## Pt2PdMn3 intermetallic in P3m1, ferromagnetic (11-20) planes stacked antiferromagnetically
r²SCAN results
mean density of states in a window of roughly ±0.4 eV centred on E_F: 0.490 states/eV per atom
largest atomic spin magnetic moment: 3.892 μB

## La4SbS7 in P-4m2
GGA-PBEsol results
mean density of states in a window of roughly ±0.4 eV centred on E_F: 0.214 states/eV per atom

## Ag4PbGeS6 in Cm, P = 8 GPa
GGA-PBEsol results
mean density of states in a window of roughly ±0.4 eV centred on E_F: 0.260 states/eV per atom

## NiPtAg4Cu10 intermetallic in Pm
r2SCAN+SOC results
mean density of states in a window of roughly ±0.4 eV centred on E_F: 0.374 states/eV per atom

## Ag12In3Au intermetallic in Im-3m
TM results
mean density of states in a window of roughly ±0.4 eV centred on E_F: 0.277 states/eV per atom

## Cd8S3Se4Te in P4/mmm
HSE results
mean density of states in a window of roughly ±0.4 eV centred on E_F: 0.042 states/eV per atom

## Nb3Mn5Co3Al intermetallic in P3m1
GGA-PBEsol results
mean density of states in a window of roughly ±0.4 eV centred on E_F: 1.199 states/eV per atom
shear modulus (VRH average): 99.17 GPa
polycrystalline Young's modulus (Hill): 263.4 GPa
elastic stiffness constant C11: 404.7 GPa
elastic stiffness constant C12: 185.1 GPa
elastic stiffness constant C13: 180.2 GPa

## La3Y3P2As4 in C2, -1.5% axial strain in the [010] direction
v2-sregTM results
mean density of states in a window of roughly ±0.4 eV centred on E_F: 0.119 states/eV per atom